HSE predicts that zinc-blende HgSe (-2% biaxial strain in the (110) plane) has a mean in-plane stress, positive in tension of -1.553 GPa. r²SCAN predicts that Ag3As11 [Cm] (-2% biaxial strain in the (001) plane) (remark: doubtful: a label or description may not fit the structure that was computed) has a mean in-plane stress, positive in tension of -1.444 GPa. rVV10 predicts that GeAs2Te4 [R-3m] (+2.4% biaxial strain in the (0001) plane) has a mean in-plane stress, positive in tension of 1.741 GPa. GGA-PBEsol predicts that alpha-SrSiO3 [C2/c] (+3.6% biaxial strain in the (001) plane) has a mean in-plane stress, positive in tension of 3.378 GPa. r²SCAN predicts that ordered Mg0.2Cd0.8O [I4/m] (+2% biaxial strain in the (100) plane, other dimensions held) has a mean in-plane stress, positive in tension of 5.971 GPa. GGA-PBEsol predicts that In2GaTe3 [P-3m1] (+1% biaxial strain in the (0001) plane) has a mean in-plane stress, positive in tension of 0.507 GPa. GGA-PBEsol gives rhombohedral perovskite KNbO3 (+1% biaxial strain in the (10-10) plane) a mean in-plane stress, positive in tension of 1.936 GPa. r²SCAN gives B4N3As [P3m1] (-1.2% biaxial strain in the (0001) plane) (remark: doubtful: two programs disagree under PBEsol) a mean in-plane stress, positive in tension of -8.528 GPa. GGA-PBEsol predicts that In2BiSbSe4 [P2/m] (+1.6% biaxial strain in the (001) plane, other dimensions held) has a mean in-plane stress, positive in tension of 1.633 GPa. r²SCAN gives Co4Rh [I4/m] (+1% biaxial strain in the (001) plane) (remark: doubtful: two programs disagree under PBEsol) a mean in-plane stress, positive in tension of 1.879 GPa. DFT-LDA gives GaB2P3 [P3m1] (-1.6% biaxial strain in the (0001) plane) (remark: doubtful: the k-mesh, or the interpolation on it, may be too coarse) a mean in-plane stress, positive in tension of -4.178 GPa. optB86b-vdW gives Sb2S2Se [R-3m] (-2.25% biaxial strain in the (0001) plane, other dimensions held) a mean in-plane stress, positive in tension of -2.966 GPa.